According to optB86b-vdW on r2SCAN geometries, solute Cr atoms in RhAl [Pm-3m] (chemical potentials bounded by the elemental phases or spontaneous vacancy formation, competing compounds not considered) (remark: the same calculation in r2SCAN missed its lab check) has a Rh-rich equilibrium activation enthalpy of diffusion via V_Al, with its most stable site as the zero of energy of 2.88 eV and a Q (V_Al mechanism, equilibrium, Al-rich, from the most stable site) of 5.93 eV.